Simulation summary

| Compound | Case | Theory | Remark | Result |
|---|---|---|---|---|
| reaction (Cp)* → CHCHCHCHCH* on Si-terminated NbSi2(10-12) | - | rev-vdW-DF2 | not checked against measurements | ΔE_rxn (species adsorbed separately) -0.32 eV |
| 6-atom Rh nucleus on a Mo(110) substrate | without surface reaction | r²SCAN+rVV10 | this method missed its lab check | energy of the heaped or upright form less the flat-lying form 2.91 eV |
| 3-atom Ag nucleus on an Ir(111) substrate | without surface reaction | DFT (PBEsol) | the same calculation in r2SCAN+rVV10 missed its lab check | energy of the heaped or upright form less the flat-lying form 1.20 eV |
| InGaZnO4 in the amorphous state | In atom (bonded to 6 O; 2.97 Å from the defect) at interstitial H (charge -1; as H on metal; nearest metals Ga at 1.6 Å, Zn at 1.8 Å, Ga at 2.9 Å, In at 3.0 Å and Ga at 3.2 Å) | LAK on r²SCAN geometries | such values missed their lab check, which had only other elements; a learned potential made the glass; usually not the lowest form at this charge | ¹¹⁵In quadrupole coupling C_Q (eQV_zz/h) 103 MHz |